First-principles data

Task: estimate the DFT-PBE result for 2H-SiC (P6_3mc) (wurtzite input cell).
Answer: relative total energy (R3m phase taken as zero) 3.44 meV per atom